DFT results

Ga2NAs (space group P3m1) (on the lattice of Ga2NP) was studied in optB88-vdW, where its density of states within about 0.2 eV of the Fermi level equals 0.129 states/eV per atom.

Sr3GaNbO7 (space group I4mm) (+2% biaxial strain in the (001) plane) was studied in LDA, where its computed band gap equals 0.30 eV.